Simulation summary

compound  space group  theory  CIE 1976 lightness  CIELAB a*  CIELAB b* (+ yellow, − blue)  chroma (C*_ab)
TiHf₄Sc₃N₈  R-3m, No. 166  r²SCAN  87  -5  72  72
Mo₂W₃Ta₂  C2/m, No. 12  r²SCAN  79  2  2  3
Ca2MgPd3  R-3m  r²SCAN  79  6  7  9
Zr₃AlN₂  P6₃/mmc, No. 194  r²SCAN  83  1  8  8
V₂Zr  P6₃/mmc, No. 194  r²SCAN  83  1  3  3
LaIrPdSn2  P4/nmm  r²SCAN  75  -1  5  5
Sr3AgAl3Ge2  P-62m  r²SCAN  81  -1  5  5
Hf3Au4Al2  C2/m  r²SCAN  79  0.00  4  4
Pt4GaAl3  R3  r²SCAN  75  1  -1  2
AuZn2  Cmcm  r²SCAN  89  0.00  3  3
Sn₂Au₉Sr₃  Immm, No. 71  r²SCAN  85  1  6  6
Ga₂Zn₁₅Y₂  R-3m, No. 166  r²SCAN  84  0.00  -5  5
Ga₄Mg  I4/mmm, No. 139  r²SCAN  89  -3  -1  3
NbHfAs  Pnma, No. 62  r²SCAN  78  -1  3  4
Ir₄LaBaGe₄  P4/mmm, No. 123  r²SCAN  70  3  -3  4
YAgAu  P4/nmm  r²SCAN  76  0.00  -2  2
FeCu2  I4/mmm  r²SCAN  77  0.00  5  5
AlGaCu₂La  P4/nmm, No. 129  r²SCAN  78  5  2  5
TiNi₂Si  P6₃/mmc, No. 194  r²SCAN  77  -3  -4  5
LaAl2  Imma  r²SCAN  81  -2  -1  2
CeRuAsO  P4/nmm  r²SCAN  69  3  7  8
GaIrTi₂  Cmmm, No. 65  r²SCAN  78  0.00  0.00  0.00
RhMgSi  Pnma, No. 62  r²SCAN  78  2  9  10
Ni₄SrSi₄  P4₂/nmc, No. 137  r²SCAN  77  2  2  2